Calculated properties

rev-vdW-DF2 predicts that SiH2I2 adsorbed on a CoSi2(111) slab, Si-terminated and precovered with 3.4 EtCp per nm² (lateral cell area: 1.49 nm²) (remark: the layer has a lower arrangement that the search missed) has a I-Si bond length within the adsorbate of 2.46 Å and a Si-H bond length within the adsorbate of 1.48 Å.